DFT results

| Compound | Symmetry | Method | Result |
|---|---|---|---|
| NiTiTe2 | Cmce, No. 64 | r2SCAN+rVV10 | interband part of Im ε(ω) at a photon energy of 3 eV 12; interband part of Im ε(ω) at a photon energy of 5 eV 7.4 |
| BaAg2InSn | Imm2, No. 44 | r2SCAN | interband part of Im ε(ω) at a photon energy of 3 eV 12; interband part of Im ε(ω) at a photon energy of 5 eV 4.6 |
| LaAu5Si2 | Immm, No. 71 | r2SCAN | interband part of Im ε(ω) at a photon energy of 0.5 eV 48; interband part of Im ε(ω) at a photon energy of 0.75 eV 40; interband part of Im ε(ω) at a photon energy of 1 eV 26; interband part of Im ε(ω) at a photon energy of 1.25 eV 20; interband part of Im ε(ω) at a photon energy of 1.5 eV 19; interband part of Im ε(ω) at a photon energy of 2 eV 17 |
| Fe3Co | Imma, No. 74 | r2SCAN | interband part of Im ε(ω) at a photon energy of 0.5 eV 39; interband part of Im ε(ω) at a photon energy of 0.75 eV 28; interband part of Im ε(ω) at a photon energy of 1 eV 25; interband part of Im ε(ω) at a photon energy of 1.25 eV 22; interband part of Im ε(ω) at a photon energy of 1.5 eV 20; interband part of Im ε(ω) at a photon energy of 2 eV 18 |